Calculated properties

When Nb5Ti (No. 187) is calculated with PBEsol (remark: doubtful: the cell and its end members may not have kept one structure), the energy of mixing from Ti and Nb in the P6/mmm structure is 8.399 meV/atom. When Nb2Ti (No. 194) is calculated with PBEsol (remark: doubtful: the cell and its end members may not have kept one structure), the energy of mixing from Ti and Nb in the P6/mmm structure is 0.250 meV/atom.